First-principles data

Q: What does rev-vdW-DF2 give for the band of the Si-Cl stretch of Cl bonded to Si (mixed with the motion of the slab's own bonds; one mode per cell) at the reacting site before the step Cl* + H* → HCl(g) (at neighbouring atoms of two dimers in one row (Si-Cl and Sn-H)) on Si(001)-2×1 without spectator adsorbates (simulation cell of 2.4 nm²) (remark: not checked against measurements)?
A: The infrared intensity (per cell, field normal to the surface) is 27 km/mol.

Q: What does HSE06+rVV10 on r²SCAN+rVV10 geometries give for isolated Cs atom on substrate-free 1H-WS2 single layer with two side-by-side through-thickness S divacancies (remark: the same calculation in r2SCAN+rVV10 missed its lab check)?
A: The binding energy (at its deepest site, against the free atom, positive if bound) is 3.38 eV, the energy relative to the free atom (at the transition state for passing through) is 3.19 eV, the energy relative to an adatom on the pristine sheet (at its deepest site) is -1.74 eV and the energy relative to an adatom on the pristine sheet (at the transition state for passing through) is 4.83 eV.

Task: estimate the HSE06 on r²SCAN geometries result for an O atom (bonded to 1 In, 1 Ga and 2 Zn; 2.79 Å from the defect) at an O vacancy holding one H (charge +1; as H on metal; the missing O was bonded to 1 In, 1 Ga and 1 Zn; nearest metals Zn at 1.9 Å, In at 2.2 Å, Zn at 2.7 Å, Ga at 2.9 Å and In at 3.2 Å) in amorphous InGaZnO4 of low density (5.24 g/cm³) (remark: such values missed their lab check; a learned potential made the glass; the sign means little, as η is near 1).
Answer: quadrupole coupling C_Q of ¹⁷O 2.60 MHz

Task: estimate the B2GP-PLYP-D3(BJ)//ωB97X-D3(BJ) result for the Al(OAc) + rearranged OAc⁺ + 2e⁻ channel in the electron ionization of gas-phase Al(OAc)2 (remark: not checked against measurements).
Answer: thermochemical threshold energy at 0 K 11.49 eV

Q: What does PBEsol on r²SCAN geometries give for silicon-site silver in titanium disilicide [Fddd] (remark: not checked against measurements)?
A: The solution energy (against bulk Ag and bulk Si) is 2.46 eV.

Q: What does HSE06 hybrid DFT give for vacancy-compensated Cr-doped Pca2₁ Hf0.5Zr0.5O2, Cr on 6.25% of cation sites and vacancies on 1.56% of O sites (fully relaxed, one Hf15Zr15Cr2O63 special quasirandom structure (SQS), single-domain, x_1 along the long axis and x_3 along P, with P referenced to fluorite) (remark: not checked against measurements)?
A: The piezoelectric constant e33 is -1.47 C/m², the piezoelectric constant e31 is -1.66 C/m², the piezoelectric constant e32 is -1.36 C/m², the piezoelectric constant e15 is -0.29 C/m² and the piezoelectric constant e24 is 0.50 C/m².

Q: What does r²SCAN with HSE06 band edges give for aluminum-site lanthanum in ordered Ga0.125Al0.875N [Cm] (ordered alloy, substitution at a 2a site surrounded by 4 nitrogen atoms on average 1.90 Å away, grown to best favour this substitution, with lanthanum and aluminum chemical potentials of -2.21 and -2.23 eV referenced to the pure elements) (remark: not converged with the cell's size; not checked against measurements)?
A: The formation energy with Fermi level at valence band top (charge 0) is 3.27 eV, the formation energy with Fermi level at valence band top (charge -1) is 8.98 eV and the formation energy with Fermi level in mid gap is 3.27 eV.

Task: estimate the ωB97M-V//ωB97X-D3(BJ) result for the gas-phase dissociation ZrCl3(OSiMe3)⁺ → ZrCl3 + OSiMe3⁺ (rearranged) (remark: not checked against measurements).
Answer: dissociation energy at 0 K 2.10 eV